Calculated properties

Within r²SCAN+rVV10, tin(IV) fluoride in Cmmm is found to have a mean Bader charge (Sn) of 2.82 e and a mean Bader charge (F) of -0.70 e.
Within r2SCAN meta-GGA, Co3MgNb2Sb3 in Cc is found to have an electron density of states mass of 3.1 m_e, an effective density of conduction states at 300 K of 1.4e+20 per cm³, a distance to the next conduction band of 0.02 eV, a hole mass of 3.3 m_e, a hole density of states mass of 6.4 m_e and an effective density of valence states at 300 K of 4e+20 per cm³.
Within r2SCAN meta-GGA, AmCsNb2O7 in Pmc2_1 is found to have an electron mass (along b) of 4.7 m_e and an electron mass (along c) of 5.0 m_e.
Within HSE06 hybrid DFT, Cl6H4NW in C2/c is found to have a calculated least direct gap of 1.36 eV.
Within r2SCAN meta-GGA, Sr2RhPtZn6 in Fm-3m is found to have a field gradient Vzz (Sr) of 0.00 ×10²¹ V/m², a field gradient Vzz (Rh) of 0.00 ×10²¹ V/m², a field gradient Vzz (Pt) of 0.00 ×10²¹ V/m², a field gradient Vzz (Zn) of -13.8 ×10²¹ V/m², a field gradient's asymmetry (Zn) of 0.00 and a quadrupole coupling size (Zn) of 40.8 MHz.
Within r2SCAN meta-GGA, Ga6Mg5 in P6_3/mcm is found to have a permittivity at 633 nm (ε1) of -15 and a permittivity at 633 nm (ε2) of 36.
Within r²SCAN+rVV10, PtSe4Sn5 in I4/mmm is found to have a states at the Fermi level of 0.24 per eV per atom.
Within r2SCAN meta-GGA, C2LaMn2 in I4/mmm is found to have a permittivity at 633 nm (ε1) of -2.0 and a permittivity at 633 nm (ε2) of 16.
Within r2SCAN meta-GGA, Co2NiCu in R3m is found to have a shear modulus of 90.4 GPa, a Young's modulus of 236 GPa, a Poisson ratio of 0.31, a density of 9.20 g/cm³, a hydrostatic bulk modulus of 203 GPa and a universal anisotropy index of 1.5.
CuGaMo2O8 in C2/c was studied in r2SCAN meta-GGA, where its energy above hull equals 0.0 meV/atom, its cohesive energy equals 5.28 eV/atom and its density equals 5.92 g/cm³.
Cs4KZn3F12 in Im-3m was studied in r2SCAN meta-GGA, where its wavelength (dip in reflectance) equals 400 nm and its reflectance (dip in reflectance) equals 1 %.
Within r2SCAN meta-GGA, MgRuY in P-62m is found to have an elastic constant (C11) of 126 GPa, an elastic constant (C12) of 58.1 GPa, an elastic constant (C13) of 73.6 GPa, an elastic constant (C33) of 124 GPa and an elastic constant (C44) of 54.6 GPa.
BiO6OsPb in P-31c was studied in r2SCAN meta-GGA, where its magnetisation equals 0.086 T and its spin polarisation at Fermi level equals 100 %.
Within r2SCAN meta-GGA, CaY2Zn9 in R-3m is found to have a states at the Fermi level per eV per atom of its element (Ca 3d) of 0.58, a states at the Fermi level per eV per atom of its element (Y 4d) of 1.30 and a states at the Fermi level per eV per atom of its element (Zn 3d) of 0.011.
CoGeTa in F-43m was studied in r2SCAN meta-GGA, where its electrons per atom (filled shells, Ge 4p) equals 3.1 and its band centre from the valence band top (filled shells, Ge 4p) equals -3.01 eV.
Within r²SCAN+rVV10, BiCe2SbTe2 in P-4m2 is found to have a states at Fermi level with spin-orbit coupling of 0.35 per eV per atom.